[hybrid DFT (HSE06)] near-interfacial V_O defect containing 2 added F atoms, a-Al₂O₃ on a-SiO₂, depth in a-SiO₂ = 1.7 Å, relative to interface 1 (remark: one site in one model; includes a wider rearrangement of the stack; this method missed its lab check): (+1/0) charge transition level above the a-Al₂O₃ VBM = 0.86 eV